Calculations on the point defect V_Zr⁰ (17-fold site) in Zr5Sn3N in P63/mcm (calculated in a cell of 36 atoms) with DFT-r2SCAN yield a density of states within about 0.4 eV of the Fermi level of 0.524 states/eV per atom. Calculations on Ba2Ir3RhGa10 in Cm with DFT-r2SCAN yield a density of states within about 0.4 eV of the Fermi level of 0.416 states/eV per atom. Calculations on the point defect Bi_Sc⁰ (site 2 of 3) in Sc5BiTe4 in Immm (calculated in a cell of 30 atoms) with HISS yield a density of states within about 0.4 eV of the Fermi level of 0.508 states/eV per atom. With r²SCAN+rVV10, we obtain for Ta2W2S3Se5 in P3m1 a density of states within about 0.4 eV of the Fermi level of 0.329 states/eV per atom. With DFT (LDA), we obtain for the point defect Sb_Sn in Zr5Sn3 in P63/mcm (substituted fraction x = 1/12) a density of states within about 0.4 eV of the Fermi level of 0.684 states/eV per atom. With DFT-PBEsol, we obtain for the point defect K_La in SrLaCu2Sb2 in P-3m1 (substituted fraction x = 1/4) a density of states within about 0.4 eV of the Fermi level of 0.361 states/eV per atom. Calculations on Hg substituting for Zn in Ti5ZnGa2 in C2/m (1 in 4) with DFT-r2SCAN yield a density of states within about 0.4 eV of the Fermi level of 0.916 states/eV per atom. Calculations on the point defect Si_Ga (next to 4 N) in Ga3AlN3As in Cm (x_Si = 8.33%) with DFT-r2SCAN yield a density of states within about 0.4 eV of the Fermi level of 0.082 states/eV per atom.